{"compound": "interstitial O near the interface of Si4O5N2 on Si(001)", "system": "0.5 Å into the amorphous Si4O5N2 from interface 1, bonded to 2 Si at charge 0, Fermi level at the VBM of Si, against O2 molecules", "method": "HSE06", "remark": "one site in one model; the defect moves or rebonds away from this site; not checked against measurements", "defect formation energy in charge state 0 [eV]": -4.55}